Simulation summary

At the HSEsol level, Mg₅MnS₆ [C2/m] shows a calculated largest energy gap near the Fermi level of 2.970 eV, a calculated HOMO-LUMO gap of 2.970 eV and a maximum local spin moment of 4.566 μB.
According to BEEF-vdW, potassium-site cesium in K₂HfNbO₆ [Fm3̄m] (1-in-8 replacement) (remark: doubtful: it includes the strain energy of another functional's geometry) has an energy of substitution of 1.23 eV.
At the LDA level, the (111) YGa₃ surface [Pm3̄m] (12.2 Å thick film) shows a DOS within ~0.2 eV of E_F of 0.360 states/eV per atom.
According to rev-vdW-DF2, indium-site magnesium in BaInBi₄ [F4̄3m] (1-in-4 replacement) (remark: doubtful) has a DOS within ~0.4 eV of E_F of 0.581 states/eV per atom.
At the LDA level, bromine-site tellurium in a sheet of Sr₂SeBr₂ (1-in-14 replacement) (remark: doubtful) shows a CBM depth below vacuum of 6.17 eV.
At the GGA-PBEsol level, a neutral yttrium vacancy in Y₂AgSn [P4/mmm] (periodic cell with 32 atoms) shows a DOS within ~0.4 eV of E_F of 0.747 states/eV per atom.
According to HSE12s, a (010) film of Hf₄O (approx. thickness 14 Å, Ti instead of the outermost Hf) (remark: doubtful: this k-mesh is coarse for a metal) has a vacuum work function of 2.94 eV.
At the GGA-PBEsol level, the (101̄0) SrPd₂Ga surface [P6₃/mmc] (7.5 Å thick film) (remark: doubtful) shows a DOS within ~0.2 eV of E_F of 0.316 states/eV per atom.
At the r²SCAN level, a neutral W-on-V antisite in V4W5 [I4/mmm] (27-atom cell, W-rich) shows a ΔE_f of -0.27 eV.
At the LDA level, Ge₄Si₁₁C [Cm] shows a DOS within ~0.4 eV of E_F of 0.061 states/eV per atom.
At the r²SCAN level, the (10-10) surface of Zr2Fe3Si [P63/mmc] (4.3 Å film) shows a vacuum work function of 3.72 eV.
At the GGA-PBEsol level, a neutral Au vacancy in Mg8AuAl2 [Immm] (44-atom cell, from the pure elements) shows a ΔE_f of 1.90 eV.
According to PET-OMat-S (machine-learned potential), the (101̄0) SrMgAu₂Ga₂ surface [P3̄m1] (11.6 Å thick film) has a γ_surf of 0.92 J m⁻².
According to HSEsol, ScGeTe [P4/nmm] has a DOS within ~0.2 eV of E_F of 0.373 states/eV per atom.
At the HSE06 level, a (001) film of PtPd₃Ag₂ (~8 Å thick, indexed on the ordered crystal's axes, outermost Ag replaced by Cu) shows a vacuum work function of 4.96 eV.
At the GGA-PBEsol level, Co₄Ga [I4/m] shows a cell volume per atom of 10.8 Å³ per atom.
At the r²SCAN level, a neutral tin vacancy in Ca₂SnS₄ [Pbam] (28-site supercell, all Δμ = 0 relative to the elemental phases) shows a ΔE_f of 6.50 eV.
At the GGA-PBEsol level, a neutral Al vacancy in BaAl2Sn2 [I4/mmm] (25-atom cell) shows a DOS within ~0.4 eV of E_F of 0.429 states/eV per atom.
At the r²SCAN level, the (100) ZrNbSn surface [I4/mmm] (8.0 Å thick film) shows a γ_surf of 2.05 J m⁻².
At the r2SCANh level, CsRbScAgF₆ [R3] shows a calculated band gap of 4.95 eV.
In experiments on C (Fd-3m), the bulk modulus is 442 GPa (cubic, 298 K). According to GFN1-xTB (tight binding), diamond (C) has a bulk modulus B_0 of 530 GPa.
According to MACE-MPA-0 (machine-learned potential), a neutral selenium antisite on the tantalum site (next to 6 Se) in TaWSe₃Te [P3m1] (36-site supercell, all Δμ = 0 relative to the elemental phases) (remark: doubtful: it includes the strain energy of another functional's geometry) has a ΔE_f of 3.57 eV.
At the HISS level, the (100) La₄Cu₂O surface [I4/mmm] (7.4 Å thick film) shows a DOS within ~0.2 eV of E_F of 0.791 states/eV per atom.
According to r²SCAN, the (100) CdHg₄Te₅ surface [Imm2] (4.6 Å thick film) has a γ_surf of 0.14 J m⁻².